At the DD-RSH-CAM level, interstitial N in B4C (Cm) (remark: a lower state may be missing; this method missed its lab check) shows a highest stable charge of 0.00 e and a lowest stable charge of -1 e.
At the DD-RSH-CAM level, B on P's site in In4AsP3 (P-43m) (an ordered alloy) shows a highest stable charge of 0.00 e and a lowest stable charge of -2 e.
According to HSE06, a Be substitutional in germanium (remark: a further charge may be stable; this method missed its lab check) has a highest stable charge of 0.00 e and a lowest stable charge of -2 e.
According to r²SCAN with HSE06 band edges, a Ge atom occupying a Ga lattice site in gallium(III) phosphide (remark: a further charge may be stable; this method missed its lab check) has a highest stable charge of 1 e and a lowest stable charge of 0.00 e.
At the r²SCAN with HSE06 band edges level, a Mo atom occupying an Al lattice site in corundum (aluminum oxide) shows a highest stable charge of 3 e.
At the HSE06 level, interstitial Mg in Zn2SnO4 (P4122) (remark: a further charge may be stable; a lower state may be missing; the guest may have taken a host atom's site; this method missed its lab check) shows a highest stable charge of 2 e.
At the r²SCAN with HSE06 band edges level, a B interstitial defect in aluminum nitride (remark: a lower state may be missing) shows a highest stable charge of 3 e.
At the HSE06 level, As on Y's site in YAG (Y3Al5O12) (Ia-3d) (remark: a further charge may be stable) shows a highest stable charge of 2 e and a lowest stable charge of 0.00 e.
According to HSE06, Cr on Hf's site in HfZrO4 (P-1) (an ordered alloy) (remark: this method missed its lab check) has a highest stable charge of 2 e and a lowest stable charge of -2 e.
At the DD-RSH-CAM level, a Sb atom occupying a Sn lattice site in α-stannous oxide (P4/nmm, No. 129) (remark: a further charge may be stable; this method missed its lab check) shows a highest stable charge of 1 e and a lowest stable charge of 0.00 e.
At the r²SCAN with HSE06 band edges level, a B atom occupying an As lattice site in gallium(III) arsenide (remark: a further charge may be stable) shows a highest stable charge of 0.00 e and a lowest stable charge of -2 e.
According to HSE06, a Mo atom occupying a B lattice site in zinc-blende boron phosphide has a highest stable charge of 1 e and a lowest stable charge of -1 e.
According to r²SCAN+rVV10 with HSE06 band edges, a Co atom occupying a Cd lattice site in hexagonal cadmium selenide (remark: a charge may not be stable; this method missed its lab check) has a highest stable charge of 1 e and a lowest stable charge of 0.00 e.
According to r²SCAN with HSE06 band edges, a Mg interstitial defect in tungsten(VI) oxide (P2$_{1}$/c, No. 14) (remark: a lower state may be missing; a further charge may be stable) has a highest stable charge of 2 e and a lowest stable charge of 0.00 e.
At the dielectric-dependent range-separated hybrid r²SCAN level, a vacancy of W in free-standing monolayer WSe2 (2H) under 2% biaxial compression shows a highest stable charge of 1 e and a lowest stable charge of -2 e.
According to r²SCAN with HSE06 band edges, a Li interstitial defect in sellaite (magnesium fluoride) (remark: a lower state may be missing; a further charge may be stable) has a highest stable charge of 1 e and a lowest stable charge of 0.00 e.
At the DD-RSH-CAM level, a Sn atom occupying a Ga lattice site in beta-gallium(III) oxide (C2/m, No. 12) (4i Wyckoff site, 6 O neighbours, mean distance 2.00 Å) (remark: this method missed its lab check) shows a highest stable charge of 1 e and a lowest stable charge of 0.00 e.
At the HSE06 level, an I atom occupying a Te lattice site in rhombohedral germanium monotelluride (remark: a further charge may be stable; this method missed its lab check) shows a highest stable charge of 1 e and a lowest stable charge of 0.00 e.
At the r²SCAN with HSE06 band edges level, an Ar interstitial defect in 4H-silicon carbide (remark: the carriers may be the host's own; a lower state may be missing) shows a highest stable charge of 2 e and a lowest stable charge of 0.00 e.
According to DD-RSH-CAM, a H interstitial defect in indium(III) arsenide (remark: this method missed its lab check) has a highest stable charge of 1 e and a lowest stable charge of 0.00 e.
According to HSE06, As on Zr's site in Pb2ZrTiO6 (R3m) (remark: this method missed its lab check) has a highest stable charge of 1 e and a lowest stable charge of -1 e.
At the HSE06 level, an O interstitial defect in gallium(III) nitride (remark: a lower state may be missing; this method missed its lab check) shows a highest stable charge of 1 e and a lowest stable charge of -2 e.
According to DD-RSH-CAM, a Fe atom occupying an Al lattice site in α-aluminium fluoride (remark: a further charge may be stable; the carriers may be the host's own; a charge may not be stable; this method missed its lab check) has a highest stable charge of 3 e.
According to DD-RSH-CAM, a N atom occupying an O lattice site in magnesia (remark: the carriers may be the host's own; a charge may not be stable; a further charge may be stable; this method missed its lab check) has a highest stable charge of 3 e.